DFT results

At the DFT (LDA) level, the (201) surface of LaNi4Si (Cmmm) (no spin) shows an E_vac − EF of 4.05 eV.
According to DFT-r2SCAN, the FeNi4Pt4(411) surface (I4/mmm) has an E_vac − EF of 4.94 eV.